Computed values

Formula; Symmetry; Case; Theory; Result
As2Ga6InP5; #160; -2.25% uniaxial strain along [11-20]; DFT (PBEsol); mean atomic volume 21 Å^3/atom
CdPSb; #5; +0.5% uniaxial strain along [100]; B3LYP; mean atomic volume 29 Å^3/atom
Ni4SnY; #65; -; DFT (PBEsol); mean atomic volume 15 Å^3/atom
AlC2Mo2W; #194; -; r²SCAN-L; average DOS within approximately ±0.4 eV of the Fermi level 0.673 states/eV per atom
AgHg2SScSe3; #8; -; DFT (PBEsol); mean atomic volume 27 Å^3/atom
dolomite-type C2MgO6Sr; -; -2% biaxial strain in the (0001) plane; r2SCAN meta-GGA; static k value 9
Cd2PbRb2Se4; #12; +3% uniaxial strain along [010], other dimensions held; r2SCAN meta-GGA; "min. optical phonon freq. at Γ (imag. as negative) 21.76 1/cm; direction-averaged optical dielectric constant 5.592; direction-averaged n(0) 2.365"
Cu2S3Zr; #12; -; r2SCAN meta-GGA; calculated band gap 0.7 eV